DFT results

| Crystal | Method | Remark | Result |
|---|---|---|---|
| Pd5In3 on InAlAs2(001) | r²SCAN | - | γ_int 0.82 J/m^2 |
| amorphous Y0.7Pr0.3O1.5–single-layer MoS2 interface | r²SCAN | a learned potential made the glass; this method failed its lab check | mass density of the insulator 5.398 g/cm^3; insulator ε_∞ 3.926 |
| interface of SrSnxTi1−xO3 (x = 0.25) with La0.5Bi0.5Ga0.75Sc0.25O3, (001) orientation, at the in-plane lattice constant of NdGaO3 | a dielectric-dependent hybrid + spin-orbit coupling | this method failed a lab check: barrier for electrons | conduction band lineup (La0.5Bi0.5Ga0.75Sc0.25O3 measured from SrSn0.25Ti0.75O3) 0.866 eV |
| AlGaAs2(001) contacted by PdSn3 | r²SCAN | - | γ_int 0.63 J/m^2 |
| amorphous Ta2O5–GaN interface | r²SCAN | a learned potential made the glass | mass density of the insulator 6.855 g/cm^3; insulator ε_∞ 3.909 |
| Ti3Al(0001) (P63/mmc)/Ba2TiSi2O8(100) (P4bm) stack | r2SCAN+rVV10 with HSE06 band edges | this method failed a lab check: a barrier's change between two metals on one substrate | E_c − E_F at the interface 1.14 eV; E_F − E_v at the interface 4.72 eV |
| Zn3P2(101) (P42/nmc)/CaF2(111) (Fm-3m) | r2SCAN+rVV10 | - | interface separation energy 0.71 J/m^2; minimum distance across the interface d_min 2.07 angstrom; interface dipole (ID) 0.95 eV |
| I-42d ZnSnP2(110) on I-42d CuInSe2(110) | r2SCAN+rVV10 with HSE06 band edges | not checked against measurements | valence band lineup (ZnSnP2 measured from CuInSe2) -0.09 eV; conduction band lineup (ZnSnP2 measured from CuInSe2) 0.89 eV |